Computed values

Task: estimate the PBEsol result for AgSnSiSe4 (C2).
Answer: a-axis length 8.658 Å, lattice parameter b 10.38 Å, lattice constant c 6.129 Å, theoretical density 4.856 g/cm^3, nearest-neighbor distance averaged over all atoms 2.395 Å and mean nearest-neighbour (NN) distance of silicon for a coordination number of 4 2.285 Å

Q: What does r2SCAN give for TiNiAl5 (Cm)?
A: The DOS near EF (about ±0.4 eV) is 0.484 states/eV per atom.

Task: estimate the PBEsol result for a (10-10) film of Mn2Ge (about 14 Å thick).
Answer: net spin moment 1.5 Bohr magnetons per atom

Task: estimate the LDA result for a neutral tellurium monovacancy (next to 1 Mo and 2 V) in VMo₃S₄Te₄ (Imm2, No. 44) (24-atom supercell) (remark: doubtful: the smearing may have much effect on the result).
Answer: total spin moment ms of the cell 0.001 μ_B and largest local spin magnetic moment μ_spin 0.001 μ_B

Task: estimate the PBEsol result for potassium substituting for calcium in Cu₃CaO₄ (Cmmm, No. 65) (substitution level 1/4).
Answer: a-axis length 5.386 Å, lattice parameter b 10.79 Å, lattice constant c 3.398 Å, mean dopant–neighbour distance over the 8 closest atoms 2.696 Å and atomic volume change ΔΩ/Ω0 3.881 %

Q: What does r2SCAN give for PtNb₄Ta₅ (P4/mmm, No. 123)?
A: The a-axis length is 3.310 Å, the lattice constant c is 16.17 Å, the theoretical density is 13.79 g/cm^3, the nearest-neighbor distance averaged over all atoms is 2.837 Å and the separation of the closest pair of atoms is 2.821 Å.

Task: estimate the r2SCAN result for lead substituting for arsenic in CdAs₂ (I4₁22, No. 98) (substitution level 1/16).
Answer: substitution energy 1.3 eV

Task: estimate the HSE06 result for a neutral titanium monovacancy in Ta₂WTi₂C₅ (R3̄m, No. 166) (40-atom supercell).
Answer: DOS near EF (about ±0.4 eV) 0.243 states/eV per atom

Task: estimate the HSE06 result for a neutral nickel monovacancy (site 1 of 3) in ordered YNi₂Ge₁.₅Si₀.₅ (P4̄m2, No. 115) (30-atom supercell).
Answer: DOS near EF (about ±0.4 eV) 0.385 states/eV per atom

Task: estimate the DSH result for γ-Mg₂SiO₄.
Answer: calculated widest gap in the density of states around EF 9.109 eV and calculated highest occupied to lowest unoccupied eigenvalue gap 9.109 eV
Experiment gives Mg2SiO4 (forsterite, Pnma) a band gap of 8.8 eV (298 K, approximate value).

Q: What does HSE06 give for the (100) face of NiHf₄Ge (I422, No. 97) (6.5 Å slab)?
A: The calculated band-gap energy is 0.0 eV.

Q: What does PBEsol give for Zn substituting for Hg in HgF2 (Fm-3m) (1 in 16)?
A: The substitution energy is -2.2 eV.

Task: estimate the PBEsol+D3 result for a neutral sodium monovacancy in Bi₂LaLi₂Na (C2/m, No. 12) (24-atom supercell).
Answer: calculated widest gap in the density of states around EF 0.262 eV and calculated highest occupied to lowest unoccupied eigenvalue gap 0.000 eV

Task: estimate the HSE06 result for BaSiSe3 (C2/m).
Answer: calculated lowest direct bandgap 3.305 eV

Q: What does PET-OMat-S (machine-learned potential) give for magnesium substituting for indium in ordered In₀.₂₅Ga₀.₇₅ (P4mm, No. 99) (substitution level 1/8) (remark: doubtful: it relaxed to a cell whose proportions differ from the given one's by over 8%)?
A: The substitution energy is -0.6 eV.

Task: estimate the HSE06 result for the (11-20) surface of Ba4SSe3 (R-3m) (9.2 Å film).
Answer: ionization potential 4.5 eV